| Compound | Symmetry | System | Functional | Remark | Result |
|---|---|---|---|---|---|
| Fe2PdPtTe8 | C2/m | - | DFT-PBEsol | - | net moment 0.12 μB/atom |
| Zn₄SSeTe₂ | R3m, No. 160 | point defect Sb_Zn (next to 3 S and 1 Te), sublattice concentration 1/16 | DFT (LDA) | doubtful: the moment doesn't fit the electron count, so bands are partly filled on this k-mesh | net spin moment of the cell 0.787 μB; largest spin moment on one atom 0.467 μB |
| In₅P₄Sb | Cm, No. 8 | (0 1 0) surface, 8.5 Å slab | DFT-HSE06 | - | computed smallest direct gap 1.800 eV |
| NiZrSi | P6₃mc, No. 186 | (112̄0) surface, 4.0 Å slab | DFT-HSE06 | doubtful | computed band gap 0.30 eV |
| AlMg₅Ca₆ | C2/m, No. 12 | point defect V_Mg× (site 3 of 3), 24-atom supercell, referenced to the pure elements | DFT-HSE06 | doubtful: it includes the strain energy of another functional's geometry | defect formation energy 0.58 eV |
| Co₇Ir | R3̄m, No. 166 | (112̄0) surface, 6.3 Å slab | DFT-PBEsol | - | mean distance to the nearest neighbour 2.355 Å; distance between the film's outermost nuclei 5.143 Å; shortest distance between two atoms 2.311 Å |
| BiSbAs₂ | R3m, No. 160 | point defect Sn_Sb, sublattice concentration 1/7 | r²SCAN+D3(BJ) | - | density of states within about 0.4 eV of the Fermi level 0.162 states/eV per atom |
| B2 CuPd | - | point defect Mo_Cu, sublattice concentration 1/16 | DFT-HSE06 | doubtful: a missing or small moment may come from starting with too little spin, or none | substitution energy 0.40 eV |
| Sr4Ag4TeS3Br4 | I4mm | - | DFT-r2SCAN | - | energy of formation -1.40 eV/atom |
| TaZr₂Ge₆ | C222, No. 21 | (0 0 1) surface, 20.8 Å slab | HISS | doubtful: it includes the strain energy of another functional's geometry | surface energy 1.76 J/m2 |
| Al₂PtCo₂IrMn₂ | P4̄m2, No. 115 | point defect Zn_Ir, sublattice concentration 1/4 | PET-OMat-S (machine-learned potential) | - | substitution energy 1.40 eV |
| SnZn₅Ca₆ | Immm, No. 71 | (1 0 0) surface, 7.7 Å slab | OFR2 | - | work function 3.20 eV |